DFT results

compound & symmetry & functional & result \\
\hline
TlScP$_2$S$_6$ & Fdd2, #43 & r²SCAN+rVV10 & distance to the next valence band 0.00 eV \\
MgBi$_3$ & Imm2, #44 & r²SCAN+rVV10 & absorption of a small sphere in water (400 to 700 nm) 12 μm²/μm³; absorption of a small sphere in water (700 to 1350 nm) 3.0 μm²/μm³ \\
SbCl$_2$F$_5$ & P$\bar{1}$, #2 & r²SCAN+rVV10 & hole mass (at 26° from [10−1]) 21 m_e; hole mass (at 2° from [101]) 28 m_e \\
BiPt$_3$O$_8$ & P6$_3$mc, #186 & r2SCAN & electrons per atom (filled shells, Bi 6s) 1.7; band centre from the Fermi level (filled shells, Bi 6s) -9.25 eV; electrons per atom (filled shells, Bi 6p) 1.2; band centre from the Fermi level (filled shells, Bi 6p) -5.08 eV; electrons per atom (filled shells, Pt 5d) 7.6; band centre from the Fermi level (filled shells, Pt 5d) -4.49 eV \\
Fe3Ni8 & C2/m & r2SCAN & electrons per atom (filled shells, Fe 3d) 6.6; band centre from the Fermi level (filled shells, Fe 3d) -3.43 eV; electrons per atom (filled shells, Ni 3d) 8.8; band centre from the Fermi level (filled shells, Ni 3d) -2.31 eV \\
Bi5Ir2O12 & C2/m & r2SCAN & bulk modulus 120 GPa \\
C$_{10}$H$_{12}$N$_2$O$_4$S & P$\bar{1}$, #2 & r²SCAN with spin–orbit coupling & r2SCAN gap with the coupling 2.83 eV \\
Sr$_3$Ni$_2$Sn$_4$ & C2/m, #12 & r2SCAN & nearest neighbours (Ni–Sn) 2.52 Å; nearest neighbours (Sr–Ni) 3.37 Å; nearest neighbours (Sr–Sn) 3.39 Å \\
CaLaCu$_2$ & P6$_3$/mmc, #194 & r2SCAN & width of hyperbolic range 0.00 eV; mean interband ε2 from 800 to 2500 nm 27 \\
Ba2Cu(BO3)2 & C2/m & r2SCAN & elastic constant (C46) -5.8 GPa \\
C$_3$H$_7$NNiO$_7$ & P2$_1$2$_1$2$_1$, #19 & r²SCAN+U+rVV10 & electron mass (along b) 6.0 m_e; electron mass (along c) 12 m_e; electron mass (along a) 38 m_e \\
Na$_2$SmBiS$_4$ & P2/m, #10 & r²SCAN shifted to the HSE06 gap & refractive index at 589 nm (nearly perpendicular to the ab plane) 2.58; refractive index at 589 nm (at 5° from a) 2.81; refractive index at 589 nm (along b) 2.84 \\
ScHf2Ti3N6 & C2/m & r2SCAN & quadrupole coupling size (Hf) 59.1 MHz; highest NQR line (Hf) 12.6 MHz \\
RbTaTe$_3$ & P6$_3$/mmc, #194 & r²SCAN+rVV10 & wavelength (dip in reflectance) 480 nm; reflectance (dip in reflectance) 19 % \\
AgZn$_2$Cl$_5$ & Cmcm, #63 & r²SCAN+rVV10 & volume 25.7 Å³/atom \\
Hg$_{11}$Ga$_4$P$_4$Cl$_{16}$ & C2/m, #12 & r²SCAN with spin–orbit coupling & valence spin splitting 0.00 meV; valence spin splitting coefficient α 0.00 eV Å; conduction spin splitting 0.00 meV; conduction spin splitting coefficient α 0.00 eV Å \\